Simulation summary

Zr4AuP (P4/mcc), (101) surface, 6.2 Å film by PET-OMAD-S (machine-learned potential) -> surface energy γ 1.62 J/m^2